Task: estimate the PBE0-D3(BJ)/SMD//B3LYP-D4 result for the breaking of the Ga-N bond in a cluster model of GaN, GaCl2(H2O)-NHGa(OH)2(H2O), by HF with H3O⁺ participation in the aqueous phase (route starting with metal binding of the new group, in 1 M pre-associated etchant with 3 extra explicit solvent waters) (remark: this method missed its lab check; the change with temperature is unreliable; the metal has fewer neighbors than in many solids, so may react far more easily than its film; the metal may hold too few waters; ωB97M-V's barriers on metals are below measured ones; forms with a further bridge, which can be much lower, were left out).
Answer: decadic logarithm of the Eyring–Polanyi rate per bond in s⁻¹ at 80 °C with the pre-formed etchant complex at 1 mol dm⁻³ 2.6

Task: estimate the r2SCAN+rVV10 result for the etch step (*C)SiH3 + *Si-H → *C-*Si + SiH4(g), where the two that stay were already bonded before the step (SiH4 leaving, with a neighbour's H; once the site has reacted with 2 H2) on (0001)-oriented 4H-SiC in which every outermost silicon atom carries one hydrogen atom (0.98 nm² supercell) (remark: on the hexagonally stacked one of this polytype's two terraces).
Answer: Si-H distance at the transition state (a bond that the reaction forms) 1.67 Å, scissile Si–H bond length in the transition structure 1.65 Å, scissile Si–C bond length in the transition structure 2.78 Å and lower limit for the imaginary reaction-coordinate frequency of the activated complex 229 cm-1

Q: What does DFT-HSE06 give for a Ca dopant on a Hf site paired with a Nb dopant on a Hf site in monoclinic HfO2 (charge 0, spin 1/2, about C1 symmetry, nucleus: Nb with 7 O at 1.86 to 2.32 Å, part of the defect, 3.73 Å from the atom with the most spin) (remark: transition-metal guests' couplings missed their lab check; this charge is never the stable one)?
A: The ⁹³Nb principal hyperfine coupling constant of smallest magnitude is -0.45 MHz, the intermediate-magnitude principal value of the ⁹³Nb hyperfine tensor is -0.70 MHz, the largest-magnitude principal value of the ⁹³Nb hyperfine tensor is -1.27 MHz and the A_iso,core(⁹³Nb) is 0.04 MHz.

Q: What does a mean-field microkinetic model on r2SCAN+rVV10//rev-vdW-DF2 (worse than guessing on published processes) give for Ni grown on Ni(111) by thermal ALD with NiCp2 as the precursor and N2H4 as the co-reactant (doses: 10 Pa for 2 s then 100 Pa for 10 s, with 5 s purges) (remark: this model missed its lab check; the model has no sink for the precursor's carbon, so any that stays limits growth; saturation is unsure, as dense layers rebuild the surface)?
A: The lowest deposition temperature within the ALD window, scanned from 50 to 400 °C is 350 °C.

Q: What does DFT-HSE06 give for a Hf dopant on an Al site paired with a Zr dopant on an Al site in wurtzite AlN (most stable geometry for each charge state) (remark: not checked against measurements)?
A: The V_rel (q = -1, EF = VBM) is 18.5 Å3, the relaxation volume ΔV_rel of the -1 charge state, Fermi energy at the conduction band edge is 11.5 Å3, the ∂E^f/∂ε_biax, (001) plane, tensile ε > 0, q = -1, EF = VBM is -646 meV/%, the minimum ∂E_form/∂ε over orientations, uniaxial tension along [100] with lateral relaxation, charge state -1, Fermi level at Ev is -258 meV/% and the maximum strain derivative of the defect formation energy over orientations, uniaxial tension along [100], charge state -1, Fermi level at the VBM is -215 meV/%.

Q: What does r2SCAN+rVV10 on r2SCAN geometries give for Ir_i in amorphous Y2O3 (EF at midgap) (remark: not checked against measurements; a learned potential made the glass)?
A: The q of the most stable charge state is 1 e.

Q: What does r2SCAN on HSE06 geometries give for an Al dopant on a Ti site paired with a H interstitial defect in antiferrodistortive SrTiO3 (charge +1, spin 1/2, about C1 symmetry, nucleus: Al with 6 O at 1.85 to 2.06 Å and 1 H at 2.06 Å, part of the defect, 1.89 Å from the atom with the most spin) (remark: some of the distortion may be the host's own; the isotropic part lacks core polarization)?
A: The a_iso(²⁷Al) is -22.4 MHz and the ²⁷Al anisotropic hyperfine constant b (A∥ = a + 2b) is -0.51 MHz.

Task: estimate the ωB97M-V/SMD//B3LYP-D4 result for aqueous oxalic acid attack breaking the Hf-O bond of Hf(OH)3-OHf(OH)3 (HfO2 cluster model) (3 added explicit waters, c(etchant) = 1 mol/L, via initial addition of the new group to the metal) (remark: this method missed its lab check; in ωB97M-V/SMD it lies below a neighboring minimum, so is no barrier from that side; includes the metal's uptake of water; the metal may hold too few waters; forms with a further bridge, which can be much lower, were left out).
Answer: ΔG‡(TS1) vs. separated reactants (Hf–O formation, 25 °C) -109.9 kJ mol⁻¹

Q: What does DFT-HSE06 give for an As dopant on a S site in Ge4SeS3 in No. 2 (ordered alloy, Wyckoff position 2i, coordinated by 3 Ge at an average distance of 2.44 Å) (remark: a charge may not be stable; not checked against measurements)?
A: The emission FWHM at 300 K for electron capture in charge state 0 is 0.24 eV.

Q: What does DD-r2SCAN give for a P dopant on a Si site paired with a Sn dopant on a Si site in alpha-quartz SiO2 (most stable geometry for each charge state) (remark: not checked against measurements)?
A: The defect relaxation volume for q = 0 is 16.7 Å3.

Task: estimate the r2SCAN+rVV10 result for the etch step *Mg + *OH + HCl(g) + H2O(g) → *Mg-Cl + H2O(g) + H2O(g) (HCl turning OH into H2O, with H2O as the proton's relay) on hydroxylated MgO(111) (13.1 bridging OH nm⁻²) (0.91 nm² supercell) (remark: not checked against measurements; a higher saddle may lie on the way; a lower path may exist; the saddle covers only a later part of the step; the saddle may be that of another motion).
Answer: reaction barrier with an intermediate as the reference 0.98 eV, energy of the transition state with respect to the infinitely separated reactants -0.85 eV and overall energy barrier (largest increase from any state to a subsequent one, including desorption) 1.47 eV

Task: estimate the r2SCAN on HSE06 geometries result for As on the Ga site paired with Ga on the As site in ZB GaAs (charge +1, spin 1/2, about Cs symmetry, nucleus: As with 4 Ga at 2.44 to 2.48 Å, 3.98 Å from the atom with the most spin, mean of 2 alike) (remark: probably depends on the cell's size; sensitive to the k-mesh).
Answer: ⁷⁵As NQCC 14.6 MHz and atomic spin population (Voronoi partitioning) 0.068 electrons

Task: estimate the r2SCAN+rVV10 result for diamond(100)-(2×1) with one H per dimer atom, HCl coverage 4.0 nm⁻² (surface unit cell of 1.01 nm²) (remark: a rebuilt layer, which a real surface needn't reach; from a provisional projection).
Answer: average back-bond ICOHP to C before surface modification (bonds that stay intact, surface C that receives 1 added H) -10.65 eV and post-modification mean ICOHP of surviving C-C back bonds at surface C bonded to 1 added H -10.71 eV

Task: estimate the HISS + transition-state theory with r2SCAN prefactors result for an O vacancy in amorphous Ga-Zn oxide (Ga:Zn = 1:1) (162-atom sample no. 4) (remark: a learned potential made the glass; not checked against measurements; corrected for the glass's own relaxation).
Answer: log10 of the diffusion pre-exponential factor D0 in cm²/s, charge state +2, 100 to 400 °C -0.8

Task: estimate the B3LYP-D4/C-PCM result for the third intermediate in the aqueous cleavage of the Si-N bond of Si(NH2)2(OH)-NHSiH3 (a cluster model of silicon nitride) by acid hydrolysis with H3O⁺ (6 further explicit waters, etchant at 1 mol/L, associative path; at this point: adduct).
Answer: Si–N_LG distance (LG: leaving group) 1.729 Å

Task: estimate the DFT-HSE06 result for a Zn dopant on a Ga site paired with a missing N atom in wurtzite GaN (most stable geometry for each charge state) (remark: its two charges lie on unlike sites or axes; not checked against measurements).
Answer: (+2/0) level relative to the valence band maximum 0.91 eV, dε(+2/0)/dP, referenced to the VBM -38 meV/GPa and linear pressure coefficient of E_CBM − ε(+2/0) 76 meV/GPa

Q: What does RPBE//r2SCAN+rVV10 give for the ligand transfer Cl* + HBr → Br* + HCl, which hands Br to a top Ni atom (originally bonded to 5 Cl) on NiCl2(10-14) (1.44 nm² cell) (remark: r2SCAN+rVV10 missed its lab check on barriers; the saddle may be that of another motion)?
A: The intrinsic activation energy (relative to the adsorbed reactant) is 1.22 eV, the ETS − E_separated reactants is 1.27 eV and the Ea,rev (from the adsorbed products) is 0.17 eV.

Q: What does DFT-HSE06 give for a Nb dopant on a Zr site paired with an Y dopant on a Zr site in m-ZrO2 (charge -1, spin 1/2, about C1 symmetry, nucleus: O with 1 Nb at 2.01 Å, 1 Zr at 2.02 Å and 1 Y at 2.19 Å, 2.01 Å from the atom with the most spin)?
A: The ¹⁷O isotropic hyperfine coupling constant is 2.49 MHz, the electron–nuclear dipolar coupling constant T for ¹⁷O (A∥ = A_iso + 2T) is -2.03 MHz, the e²qQ/h for ¹⁷O is 1.61 MHz, the nuclear quadrupole coupling asymmetry η is 0.86, the atomic spin population (Voronoi partitioning) is 0.011 electrons and the PAW-sphere p spin population of the atom is -0.004 electrons.

Task: estimate the r2SCAN ΔSCF on r2SCAN+rVV10 geometries result for a C atom (in C4H10AlO; bonded to 3 H and Al) of the adsorbed product of the step AlMe2(OiPr) → AlMe(OiPr)* + Me* on bare (10-10) facet of hexagonal wurtzite ZnO (surface concentration Γ = 0.75 nm⁻²) (remark: its lab check passed, but had no case like this; the product may have lower forms).
Answer: C 1s binding energy (referenced to the vacuum level of the adsorbate-free surface, calibrated to one measured line) 288.68 eV

Q: What does ωB97M-V/C-PCM//B3LYP-D4 give for the aqueous cleavage of the Si-O bond of Si(CH3)2(OH)-OSi(OH)3 (a cluster model of a low-k organosilicate) by HF with H3PO4 (3 further explicit waters, etchant at 1 mol/L, its parts already together, associative path) (remark: this method missed its lab check)?
A: The Gibbs free energy barrier at 25 °C (largest rise from the reactants or any preceding minimum) is 92.9 kJ mol⁻¹ and the decadic logarithm of the Eyring–Polanyi rate per bond in s⁻¹ at 25 °C with the pre-formed etchant complex at 1 mol dm⁻³ is -3.5.

Q: What does DFT-r2SCAN give for an O atom (bonded to 2 In and 1 Ga; 2.52 Å from the defect) at interstitial H (charge +1; as a hydroxyl; nearest metals Ga at 2.4 Å, In at 2.6 Å, Ga at 2.7 Å, Ga at 2.9 Å and Ga at 3.0 Å) in amorphous In-Ga oxide (In:Ga = 1:5) (remark: such values missed their lab check; a learned potential made the glass)?
A: The NQCC C_Q for ¹⁷O is 4.69 MHz and the asymmetry parameter of the nuclear quadrupole interaction is 0.64.

Q: What does r2SCAN molecular dynamics give for the Te knock-on in Sb2Te3 (quintuple-layer tetradymite, 3 bonded Sb, 140 atoms at 0 K with the r2SCAN+rVV10 lattice, PKA direction roughly 3° from [10-10], 64° from pointing at a bonded neighbour, its line passing 1.8 Å from the Sb atom 4.9 Å ahead, a single 8.29 eV recoil event)?
A: The ΔE_pot at 8.04 fs (relative to the pristine crystal) is 0.13 eV, the ΔE_pot at 11.25 fs (relative to the pristine crystal) is 0.24 eV, the ΔE_pot at 17.72 fs (relative to the pristine crystal) is 0.54 eV, the ΔE_pot at 24.34 fs (relative to the pristine crystal) is 0.91 eV, the ΔE_pot at 34.59 fs (relative to the pristine crystal) is 1.50 eV and the ΔE_pot at 52.88 fs (relative to the pristine crystal) is 2.66 eV.

Q: What does r2SCAN+rVV10 give for the reaction N-MoF5* + N2H4 → N-MoF4(NHNH2)* + HF (co-reactant's ligand exchange; following N-H* + MoF6 → N-MoF5* + HF; the grafted Mo is bonded to one N of the surface; one surface proton has also moved) on β-Si3N4(0001) surface with 6.0 NH2/nm² and 6.0 NH/nm² (surface cell area 1.50 nm²) (remark: this method missed its lab check on barriers; a higher saddle may lie on the way; the saddle covers only a later part of the step; the saddle covers only part of the step)?
A: The activation energy of the reverse reaction starting from the adsorbed products is 0.46 eV.

Task: estimate the DFT-HSE06 result for Ca on La's site next to Hf on Al's site in rhombohedral LaAlO3 in R-3c (in its lowest form at each charge) (remark: rough, as the host's stress is far from linear; depends on the cell's size; not checked against measurements).
Answer: P_min (q = 0), lowest principal value of the elastic dipole tensor Pij (P > 0 for expansion) 2.1 eV, middle principal value of the elastic dipole tensor Pij at q = 0 (positive = expands the crystal) 16.3 eV and highest principal component of the elastic dipole tensor, P_max (charge state 0, positive for expansion of the host) 31.2 eV

Q: What does r2SCAN+rVV10//rev-vdW-DF2 give for the SiHCl2–H bond-breaking step SiH2Cl2* → SiHCl2* + H* on Si-terminated CoSi2(111) with 1.3 iPr-amd nm⁻² preadsorbed (1.49 nm² cell, iPr-amd: N,N'-diisopropylacetamidinate) (remark: the same calculation in rev-vdW-DF2 missed its lab check on clean surfaces' barriers; the clean surface's cell may differ in width; the clean surface's value is doubtful; it binds differently on the clean surface)?
A: The ΔΔE_TS (covered − clean, each vs. gas phase) is 0.44 eV.

Q: What does r2SCAN with semicore states give for a Ga atom (bonded to 5 O at 1.90 to 1.97 Å) in a-In-Ga-O (cation ratio In:Ga = 1:2) (defect-free quenched configuration #8) (remark: such values missed their lab check; a learned potential made the glass)?
A: The ⁷¹Ga NMR quadrupolar coupling parameter C_Q is 16.0 MHz.

Task: estimate the RPBE result for N diffusion along the Ir(111)/Ti-terminated TiN(111) coincidence interface (coincidence-site match of 16:13 surface cells, θ = 13.9°, TiN strain 0.8%, 0.8%) (remark: the same calculation in r2SCAN missed its lab check; an idealized interface).
Answer: activation energy for migration of interstitial N along [-101] 1.83 eV and activation energy for migration of interstitial N along [1-21] 1.83 eV

Q: What does ωB97M-V/SMD//B3LYP-D4 give for H2SO4 attack on a Zr(OH)3-OZr(OH)3 cluster representing ZrO2 with Zr–O bond rupture in aqueous medium (extra explicit H2O: 3, etchant: 1 M and pre-associated, path: alternative to the lowest found, first step: metal binds the incoming group) (remark: this method missed its lab check; the metal has fewer neighbors than in many solids, so may react far more easily than its film; the metal may hold too few waters; ωB97M-V's barriers on metals are below measured ones; forms with a further bridge, which can be much lower, were left out)?
A: The Gibbs free energy barrier at 25 °C (largest rise from the reactants or any preceding minimum) is 51.2 kJ mol⁻¹.

Q: What does DFT-r2SCAN give for an H atom (neighbours Zn at 1.57 Å (which has 3 O), Zn at 1.67 Å (3 O); nearest O at 2.54 and 2.67 Å) at interstitial H (charge -1; as H on metal; nearest metals Zn at 1.6 Å, Zn at 1.7 Å, Zn at 2.8 Å, Zn at 3.1 Å and Zn at 3.2 Å) in a-Ga-Zn-O (cation ratio Ga:Zn = 1:5) (remark: such values missed their lab check, which had only other elements; a learned potential made the glass; usually not the lowest form at this charge; includes a lasting rearrangement of the glass)?
A: The electric quadrupole coupling constant C_Q of the ²H nucleus is 0.087 MHz and the asymmetry parameter of the nuclear quadrupole interaction is 0.28.

Q: What does DFT-HSE06 give for a Nb dopant on a Li site in ferroelectric LiTaO3 in No. 161?
A: The dNN(Nb–O) at q = +1 is 2.08 Å, the off-center displacement of Nb (charge state +1) is 0.38 Å, the dNN(Nb–O) at q = 0 is 2.18 Å, the off-center displacement of Nb (charge state 0) is 0.38 Å, the dNN(Nb–O) at q = -1 is 2.17 Å and the off-center displacement of Nb (charge state -1) is 0.41 Å.

Q: What does r2SCAN+rVV10 give for the reaction OH* + NH3 → NH2* + H2O (surface group's replacement) on hydroxylated hexagonal La2O3(0001), with 10.0 OH per nm² (1.20 nm² cell) (remark: the product isn't quite the equation's)?
A: The product-state bond length of the newly formed La–N bond is 2.49 Å and the product-state bond length of the newly formed H–O bond is 0.96 Å.

Task: estimate the harmonic transition-state theory on RPBE//rev-vdW-DF2 result for HF* → F* + H* on mixed Al/Ir-terminated IrAl(110), F-precovered at 11.7 per nm² (1.02 nm² surface supercell) (remark: the layer has a lower arrangement that the search missed; the surface itself rearranges; counts from the reactant's rearranged layer; the top may be too high, as its layer is in a higher form than the reactant's; may include a further rebuilding of the surface; any barrier to entering the layer is left out).
Answer: log10 of the reactive uptake coefficient at 300 °C, excluding site blocking by the layer -7.3